Computed values

HSE06 hybrid DFT predicts that ordered Mg0.2Zn0.8S0.4Se0.6 in R3m, No. 160 has a lowest optical phonon at the zone centre (negative if imaginary) of 37.60 cm⁻¹. rev-vdW-DF2 gives Ti2TaGe in Fm-3m, No. 225 (in the unit cell of Ti2TaSn) a density of states within about 0.2 eV of the Fermi level of 0.814 states/eV per atom and a mean Fermi velocity of 3.088 10⁵ m/s. MACE-MPA-0 (machine-learned potential) gives Hf2CSn in R3m a volume of 17.6 Å³ per atom. r2SCAN meta-GGA predicts that YCuS2 in P2/m, No. 10 has a static dielectric constant of 14.0. r2SCAN meta-GGA predicts that TaNi5 in Cmmm, No. 65 (-2.25% (001) biaxial strain) has a density of states within about 0.2 eV of the Fermi level of 0.772 states/eV per atom, an energy relative to the unstrained cell of 11.85 meV/atom and a mean in-plane stress, positive in tension of -7.500 GPa. PET-OMat-S (machine-learned potential) gives zinc-blende ZnO (uniaxial strain ∥ [001]: +1.5%) a mean lattice thermal conductivity at 300 K of 53.82 W/(m K), a lattice thermal conductivity across the c axis at 300 K of 52.10 W/(m K), a lattice thermal conductivity along the c axis at 300 K of 57.27 W/(m K) and a mean lattice thermal conductivity at 300 K with a single isotope of each element of 59.17 W/(m K). As measured, unstrained ZnO (P63mc) has a thermal conductivity of 54 W/(m K) (single crystal, along c, 300 K). As measured, unstrained ZnO (wurtzite, P63mc) has a thermal conductivity of 0.54 W/(cm K) (300 K) and a thermal conductivity of 60 W/(m K) (in the basal plane). r2SCAN meta-GGA gives Zn3SSeTe in Imm2, No. 44 (remark: without LO-TO splitting) a highest zone-center phonon frequency of 280 cm⁻¹. DFT (PBEsol) gives SrAu2GeSn in Imm2, No. 44 a formation energy of -0.53 eV per atom. DFT (PBEsol) predicts that KBiZr2O6 in P4mm, No. 99 has a mean electron effective mass of 1.50 electron masses. DFT (PBEsol) predicts that BaAgZnGa2 in I-4m2 has a bulk modulus of 57 GPa. SG4 predicts that Ba4Au in Pm-3m, No. 221 (remark: without LO-TO splitting) has a highest zone-center phonon frequency of 102 cm⁻¹. DFT (PBEsol) predicts that rubidium hexafluorotantalate (RbTaF6) in Fm-3m, No. 225 (uniaxial strain ∥ [001]: +1%) has a static dielectric constant of 3.7.